Simulation summary

* clean (100) surface of TiN, inhibitor layer of diethyl disulfide (bound by Et2S2 → 2 C2H5S*), surface cell area 1.78 nm², 0.6 molecules nm⁻²: r2SCAN+rVV10 mean S-Ti bond length to the surface 2.64 Å, average total Bader charge of the largest chemisorbed fragment of a molecule -0.61 e, μ<sub>cell</sub>(inhibited) − μ<sub>cell</sub>(uninhibited), positive for the positive end outward -0.48 e Å